PBE predicts that TiW4 (C2/m, #12) (-2.25% uniaxial strain along [010]) has an atomic volume of 16 Å^3/atom.